Computed values

DFT-r2SCAN predicts that a two-dimensional (2D) nanosheet of ZrSn₂Se₆ in P3̄1m, No. 162 (2-layer slab) has an electron affinity of 5.78 eV. rev-vdW-DF2 gives CdPd₃O₄ in Pm3̄n, No. 223 a density of states within about 0.4 eV of the Fermi level of 0.208 states/eV per atom. DFT-r2SCAN predicts that CaNiPd₃Ga₆ in P6̄m2, No. 187 has a bulk modulus of 114 GPa. DFT-PBEsol predicts that the MnIr₃Al₂ (101̄0) surface in P3̄m1, No. 164 (14.7 Å thick) has a work function of 4.81 eV.